- bare cubic TaN(100), distorted, surface Ta atom (bonded to 5 N, and to 2 F and W of the adsorbate; level with the adsorbate-free surface's top heavy atom) beside intact adsorbed WF6, coverage 0.65 per nm²: r²SCAN ΔSCF on r²SCAN+rVV10 geometries (remark: its lab check passed, but had no case like this; the thin slab distorts; the surface is metastable, as it has a lower form; a lower magnetic state wasn't used; the slab is probably too thin, so it may be 0.4 eV off; its calibration, in a metal, may not carry over; a bond of the surface opens) Ta 4f7/2 binding energy (referenced to the Fermi level, calibrated to one measured line) 24.16 eV
- Ta(110) (clean surface), surface Ta atom (bonded to 10 Ta, and to S of the adsorbate; 0.1 Å above the adsorbate-free surface's top heavy atom; one of 2 alike) beside intact adsorbed EtSH, adsorbed at a surface density of 0.81 × 10¹⁴ per cm²: RPBE ΔSCF on r²SCAN+rVV10 geometries (remark: its lab check passed, but had no case like this; at best metastable, as a reacted form is lower) Ta 4f7/2 binding energy (referenced to the Fermi level, calibrated to one measured line) 21.93 eV, Ta 4f7/2 binding energy shift relative to the substrate peak 0.36 eV